According to PBEsol, the band of the Si-O stretch of OH bonded to Si (2 modes per cell) at the reacting site after the step O-H* + Si(nPr)(OMe)3 → O-Si(nPr)(OMe)2* + MeOH on amorphous SiO2 with 4.1 OH per nm² (1.5 nm² cell) (remark: such values missed their lab check in r2SCAN+rVV10; one small patch, and a learned potential made the glass; another conformer than in r2SCAN+rVV10; the product may have lower forms; less sure, as it couples to atoms that were held) has an intensity-weighted average harmonic wavenumber of 947 1/cm.